Simulation summary

Q: What does hybrid DFT (HSE06) give for TiSi2-type Ge2Ti (-0.5% uniaxial strain along [001])?
A: The lowest optical phonon frequency at Γ (imaginary shown as negative) is 95.53 cm^-1.

Task: estimate the DFT-PBEsol result for CNbTi in P4/nmm.
Answer: lowest optical phonon frequency at Γ (imaginary shown as negative) 132.7 cm^-1, ρc (phonon-limited, 300 K) 203.6 μΩ cm, λe-ph 0.494 and electronic mean free path ℓ at 300 K 3.436 nm

Q: What does PET-OMat-S (machine-learned potential) give for MgPb2Sn3Te6 in C2/m?
A: The lowest optical phonon frequency at Γ (imaginary shown as negative) is 16.35 cm^-1.

Task: estimate the hybrid DFT (HSE06) result for LaSbO4 in I41/a.
Answer: lowest optical phonon frequency at Γ (imaginary shown as negative) 88.30 cm^-1

Q: What does DFT-PBEsol give for Cu5NiPt2 in I4/mmm?
A: The lowest optical phonon frequency at Γ (imaginary shown as negative) is 66.82 cm^-1.

Q: What does DFT-PBEsol give for ordered CaHf0.5Zr0.5Sb0.5P1.5 in Pm?
A: The lowest optical phonon frequency at Γ (imaginary shown as negative) is 82.97 cm^-1.

Q: What does DFT (r2SCAN) give for W2SO5 in P4mm (+1% biaxial strain in the (110) plane) (remark: doubtful: two programs disagree under PBEsol)?
A: The lowest optical phonon frequency at Γ (imaginary shown as negative) is -79.20 cm^-1.

Q: What does DFT (r2SCAN) give for Mg2Si2Y in P4/mmm (+0.8% biaxial strain in the (001) plane)?
A: The lowest optical phonon frequency at Γ (imaginary shown as negative) is 141.1 cm^-1.